DFT-r2SCAN run on Ta2SbO6F in Imma, no. 74 finished: density = 7.03 g/cm³, energy above competing phases = 166 meV/atom, cohesive energy = 6.20 eV/atom
r2SCAN+rVV10 run on Cs2SnTe4 in Pnma finished: density = 5.11 g/cm³, energy above competing phases = -9 meV/atom, cohesive energy = 2.93 eV/atom [measured: Cs2SnTe4 (orthorhombic): density 5.04 g/cm³ (single crystal, calculated from lattice parameters, X-ray)]
DFT-r2SCAN run on TiTa2Nb2 in R-3m finished: density = 11.09 g/cm³, energy above competing phases = 34 meV/atom, cohesive energy = 6.66 eV/atom, states at Fermi level = 1.38 per eV per atom
r2SCAN+rVV10 run on rock-salt CaO finished: density = 3.41 g/cm³, energy above competing phases = -976 meV/atom, cohesive energy = 5.81 eV/atom [measured: density 3.25 g/cm³ (298 K), cohesive energy 5.5045 eV per atom (cubic, 0 K)]